DFT results

We ran r2SCAN on BaPdHfS3 (space group Ama2) and found that its density is 6.55 g/cm³ and its cohesive energy is 5.27 eV/atom. We ran r2SCAN on LuScS3 (space group Pmmn) and found that its density is 4.58 g/cm³, its energy above competing phases is 18 meV/atom and its cohesive energy is 5.69 eV/atom.